Al2 Hf1 Ti3 (P-3m1) was studied in r2SCAN, where its resistivity–mean free path product along the worst axis equals 14.9 ×10⁻¹⁶ Ω m². As1 Mo1 (P-6m2) was studied in r2SCAN, where its resistivity–mean free path product along the worst axis equals 14.1 ×10⁻¹⁶ Ω m². Ga2 Ni9 Ta1 (P4/mmm) was studied in r2SCAN, where its resistivity–mean free path product along the worst axis equals 36.9 ×10⁻¹⁶ Ω m² and its current spin polarisation P equals 8 %. Within r2SCAN, As4 Hf1 La2 Sc1 (P2/m) is found to have a resistivity–mean free path product along the worst axis of 27.8 ×10⁻¹⁶ Ω m². Within r2SCAN, Sb1 Sc1 Ti1 (P4/nmm) is found to have a resistivity–mean free path product along the worst axis of 39.3 ×10⁻¹⁶ Ω m². Within r2SCAN, Au1 Ba5 O1 (C2/c) is found to have a resistivity–mean free path product along the worst axis of 80.8 ×10⁻¹⁶ Ω m² and a current spin polarisation P of -10 %. Cr2 N6 Pu3 (I4/mmm) was studied in r2SCAN, where its resistivity–mean free path product along the worst axis equals 312 ×10⁻¹⁶ Ω m². Within r2SCAN, Ge3 La1 Mn1 (P63/mmc) is found to have a resistivity–mean free path product along the worst axis of 27.2 ×10⁻¹⁶ Ω m² and a current spin polarisation P of 38 %. Al2 Pd8 Te1 (C2/m) was studied in r2SCAN, where its resistivity–mean free path product along the worst axis equals 18.7 ×10⁻¹⁶ Ω m². Within r2SCAN, CaLaAuSi3 (Fmmm) is found to have a resistivity–mean free path product along the worst axis of 31.6 ×10⁻¹⁶ Ω m². Within r2SCAN, As1 Au1 Pd5 (P4/mmm) is found to have a resistivity–mean free path product along the worst axis of 16.7 ×10⁻¹⁶ Ω m². Cr1 In2 Te4 (P-3m1) was studied in r2SCAN+rVV10, where its resistivity–mean free path product along the worst axis equals 128 ×10⁻¹⁶ Ω m² and its current spin polarisation P equals 61 %. Within r2SCAN, Au1 Cu2 Zn2 (C2/m) is found to have a resistivity–mean free path product along the worst axis of 11.3 ×10⁻¹⁶ Ω m². CePd2Al3 (P6/mmm) was studied in r2SCAN, where its resistivity–mean free path product along the worst axis equals 15.8 ×10⁻¹⁶ Ω m². Within r2SCAN+rVV10, Au1 Ba1 Sb1 (P-6m2) is found to have a resistivity–mean free path product along the worst axis of 254 ×10⁻¹⁶ Ω m². BaNiSn2 (Cmmm) was studied in r2SCAN, where its resistivity–mean free path product along the worst axis equals 73.9 ×10⁻¹⁶ Ω m². Within r2SCAN, Al3 C3 Sc4 W2 (C2/c) is found to have a resistivity–mean free path product along the worst axis of 70.0 ×10⁻¹⁶ Ω m². ScZr2Sn (P4/mmm) was studied in r2SCAN, where its resistivity–mean free path product along the worst axis equals 14.6 ×10⁻¹⁶ Ω m². La6 Pd1 Sb2 (P-62m) was studied in r2SCAN+rVV10, where its resistivity–mean free path product along the worst axis equals 50.0 ×10⁻¹⁶ Ω m² and its current spin polarisation P equals -4 %. Within r2SCAN, Pt5 Rh1 Zn4 (P4/mmm) is found to have a resistivity–mean free path product along the worst axis of 17.9 ×10⁻¹⁶ Ω m² and a current spin polarisation P of 25 %. Within r2SCAN, C2 Er2 Re1 (Pnma) is found to have a resistivity–mean free path product along the worst axis of 32.2 ×10⁻¹⁶ Ω m². Within r2SCAN, Bi3 Ge1 Rh4 Sr2 (P-4m2) is found to have a resistivity–mean free path product along the worst axis of 38.6 ×10⁻¹⁶ Ω m² and a current spin polarisation P of 9 %. Within r2SCAN, Ba2 In1 Zn3 (Fmmm) is found to have a resistivity–mean free path product along the worst axis of 25.4 ×10⁻¹⁶ Ω m². CrFe14Ga (Cmmm) was studied in r2SCAN, where its resistivity–mean free path product along the worst axis equals 18.0 ×10⁻¹⁶ Ω m² and its current spin polarisation P equals 58 %.